With r²SCAN+rVV10, we obtain for a surface Ta atom (bonded to H and 10 Ta; level with the adsorbate-free surface's top heavy atom; one of 4 alike) beside reacted SiH4 (split into SiH (on Ta) and 3 × H (on Ta)) on bare Ta(110) (coverage 0.81 per nm²) (remark: other products may be lower) a r(Ta-H) of 1.99 Å, a shortest Ta–Ta bond length of 2.78 Å and a maximum bond distance r_max(Ta–Ta) of 3.30 Å.